Calculated properties

1. WTiO4 in P21: MACE-MPA-0 (machine-learned potential) Voigt–Reuss–Hill shear modulus 60.17 GPa, E_Hill 160.8 GPa, Poisson's ratio (Hill) 0.336, polycrystalline longitudinal elastic wave velocity vl 5.671 km/s, speed of sound (shear waves, polycrystal) 2.818 km/s, elastic-constant Debye temperature TD 425.9 K
2. Ba6MgPbO2 in Fm-3m: r2SCAN average volume per atom 33.9 Å3/atom
3. Pb4SeTe3 in R-3m, Sb_Te center (site 3 of 3), dopant: Sb, 5.56%: HSE06 theoretical maximum bandgap in the neighbourhood of the Fermi energy 0.684 eV, theoretical electronic gap between occupied and empty levels 0.000 eV
4. Zn2SSe in Cm, Te_S center (site 1 of 3), on 1 of 9 sublattice sites: vdW-DF2 (remark: doubtful: it includes the strain energy of another functional's geometry) substitutional energy 1.09 eV
5. WMo3S4Te4 in Pmm2, V_Mo^0 center (next to 2 S and 4 Te), 24-atom simulation cell, with respect to the elemental phases: HSE06 (remark: doubtful: it includes the strain energy of another functional's geometry) E_f 4.63 eV
6. (10-10)-oriented Zr6Ga2Al surface in P-62m, film 13.0 angstroms in thickness: r²SCAN+SOC WF 3.66 eV
7. (100)-oriented BaMnCoP2 surface in I-4m2, film 3.8 angstroms in thickness: HSE06 net spin moment 1.20 μB/atom
8. Sc4PdGa3 in Pmm2: LDA DOS within ~0.4 eV of EF 0.823 states/eV per atom
9. D019 Ti3In in P63/mmc, Sn_In center, on 1 of 6 sublattice sites: r²SCAN+SOC DOS within ~0.4 eV of EF 1.058 states/eV per atom
10. Zn2SiO4 in I-42d, Ca substituting for Zn, 1 in 8: HSE06 theoretical maximum bandgap in the neighbourhood of the Fermi energy 4.710 eV, theoretical electronic gap between occupied and empty levels 4.710 eV [measured: undoped Zn2SiO4 (willemite, R-3): band gap = 5.4 eV]
11. YMn3Al4O12 in Im-3, Pb substituting for Mn, 1 in 6: PBEsol (remark: not the ground state; doubtful) net μ_spin per cell 19 μB
12. Ba2Ge2As3P in C2: PBEsol incompressibility 45 GPa
13. MnRuFeAl in R3m, Fe_Mn^0 center, 32-site supercell: PBEsol average outward displacement of the defect's nearest neighbors -0.001 Å, largest displacement of a host atom 0.007 Å
14. ScWN3 in P21/m, (001) surface, 15.0 Å film: HLE16 ionization energy 6.68 eV
15. LaIrZn11 in P-1, O_i^0 center, 26-site supercell: HSE06 DOS within ~0.4 eV of EF 0.286 states/eV per atom
16. ZrNbFe2As2 in Pmn21: r2SCAN formation enthalpy -0.51 eV atom⁻¹
17. Na2Cu2ZrS4 in C2/m, (010) surface, 3.7 Å film: PBEsol ionization energy 5.01 eV
18. (11-20)-oriented MgTi2C surface in R3m, film 4.6 angstroms in thickness: HSE06 DOS within ~0.2 eV of EF 0.619 states/eV per atom
19. Ir2Pd3 in R-3m, Pt_Pd center (next to 3 Ir and 9 Pd), on 1 of 21 sublattice sites: r2SCAN unit-cell edge length a 2.745 Å, unit-cell parameter c 33.53 Å, doped-site bond distance d_avg, averaged over the 12 nearest neighbours 2.752 Å, change in average atomic volume 0.075 %
20. Y2Zn4GaAl3 in P-4m2, Ga_Al^0 center (4-fold site), 30-site supercell: r2SCAN DOS within ~0.4 eV of EF 0.259 states/eV per atom
21. Sc7AlN8 in R-3m: mBEEF formation enthalpy -1.98 eV atom⁻¹
22. (110)-oriented CaV2O6 surface in C2/c, film 14.0 angstroms in thickness: HSE06 average nearest-neighbour interatomic distance 1.733 Å, extent of the slab's atomic coordinates along the surface normal 13.46 Å, minimum distance between any two atoms 1.618 Å
23. Ca2PbI6 in P-31m, neutral I vacancy, 27-atom cell: rVV10 net μ_spin per cell 1 μB, highest spin moment of any atom 0.309 μB
24. SnGe14C in P3m1, V_Ge^0 center (site 13 of 14), 48-site supercell: r2SCAN average outward displacement of the defect's nearest neighbors 0.540 Å, largest displacement of a host atom 1.118 Å